First-principles data

- ZnGa6SnN8 [P-42m]: PET-OMat-S (machine-learned potential) mean atomic volume 12 Å^3/atom
- PbCdSnS3 [P3m1], +0.75% biaxial strain in the (0001) plane: HSE06 mean atomic volume 24 Å^3/atom